| crystal | symmetry | case | theory | remark | formation energy [eV] |
|---|---|---|---|---|---|
| InBi<sub>4</sub>Se<sub>7</sub> | P-3m1 | neutral selenium-site vacancy (VSe) (site 3 of 4), 36-atom cell, from the pure elements | HSE06+D3(BJ) | doubtful: it includes the strain energy of another functional's geometry | 2.19 |